First-principles data

bixbyite In2O3 (space group Ia-3), Cr on the In site (CrIn), charge +1, spin 1, on the In site with 6 O at a mean 2.19 Å, about C2 symmetry, nucleus: In with 6 O at 2.13 to 2.26 Å, 3.33 Å from the atom with the most spin, mean of 2 alike / HSE06 / net spin on the atom (in its Voronoi cell) 0.005 electrons / net s spin on the atom (in its PAW sphere) 0.003 electrons / net p spin on the atom (in its PAW sphere) 0.003 electrons
ionizing collision of an electron with a free MoOF4 molecule producing MoF4 + O⁺ + 2e / B2GP-PLYP-D3(BJ)//ωB97X-D3(BJ) (remark: not checked against measurements) / thermochemical threshold energy at 0 K 19.77 eV
amorphous Al2SiO5 network, reaction Si-O + H2O → Si-OH + H-O of one molecule with one Si-O bond, at one 1.61 Å bond selected for low product energy, attacked Si coordinated by 4 O, leaving O by 1 Si and 1 Al, Si–O–Al angle 113° / r2SCAN+rVV10 (remark: a learned potential made the glass; other bonds change too; the highest of 2 saddles; a higher saddle may lie on the way) / zero-point correction to the transition-state energy (relative to the free gas and the empty glass) -0.01 eV
InGaZnO4 in a low-density amorphous state at 5.24 g/cm³, O atom (bonded to 2 In and 2 Ga; to 2 In and 1 Ga without the defect; 2.61 Å from the defect) at an O vacancy holding one H (charge -1; as H on metal; the missing O was bonded to 1 In, 1 Ga and 1 Zn; nearest metals Ga at 1.7 Å, Zn at 1.9 Å, Zn at 2.9 Å, In at 3.2 Å and In at 3.6 Å) / r2SCAN (remark: such values missed their lab check; a learned potential made the glass; it may ionize in a larger cell; metals trap two of the electrons, and in HSE06 such forms are almost never as stable as charge +1) / quadrupole coupling C_Q of ¹⁷O 2.18 MHz / field-gradient asymmetry η 0.66
MoO2Cl2 on amorphous HfO2 with fluorine at 6.7 per nm², coverage 0.84 per nm², reacted: split into MoO2Cl (on Hf and O) and Cl (on Hf), 1 Mo-Cl bond opened / rev-vdW-DF2//r2SCAN+rVV10 (remark: not checked against measurements; one small patch, and a learned potential made the glass; the surface is metastable, as it has a lower form; other products may be lower) / reactive adsorption energy from the gas (negative if exothermic) -1.19 eV
the reaction Al(CH3)2Cl* → Al(CH3)2* + Cl* on Al/Ni-terminated NiAl(110) / harmonic transition-state theory on optB88-vdW//rev-vdW-DF2 (remark: the same calculation in rev-vdW-DF2 missed its lab check on barriers; the saddle has no imaginary mode on a rigid slab) / log10 of the forward rate constant in s⁻¹ (200 °C) 10.3 / log10 of the forward rate constant in s⁻¹ (300 °C) 10.8 / log10 of the forward rate constant in s⁻¹ (400 °C) 11.1 / log10 of the backward rate constant in s⁻¹ (300 °C, per site at unit coverages) 12.1 / log10 of the reaction probability per collision from the gas (300 °C) 0.0
the aqueous equilibrium [MnF(H2O)5]²⁺ + F⁻ ⇌ [MnF2(H2O)4]⁺ + H2O / r2SCAN-D4/SMD//B3LYP-D4 with no outer waters (remark: the same calculation in ωB97M-V/SMD missed its lab check; the method's mean absolute error on like measurements is 8.8 log units) / log10 of the binding constant at 25 °C 26.6
amorphous gallium-zinc oxide (1:1 Ga:Zn), Zn atom (with a share of the trapped electrons; neighbours O at 1.93, 2.08 and 2.14 Å; nearest metal Ga at 2.41 Å; 3.67 Å from the defect) at interstitial H (charge -1; as a hydroxyl; nearest metals Ga at 2.4 Å, Zn at 2.4 Å, Ga at 2.7 Å, Ga at 2.8 Å and Ga at 2.8 Å) / LAK ΔSCF on r2SCAN geometries (remark: not checked against measurements; a learned potential made the glass; metals trap two of the electrons, and in HSE06 such forms are almost never as stable as charge +1; includes a lasting rearrangement of the glass; without the cell's charged background, about 0.2 eV higher per unit of positive charge) / core-level Zn 2p binding-energy shift (relative to its element's mean in the defect-free film) -0.48 eV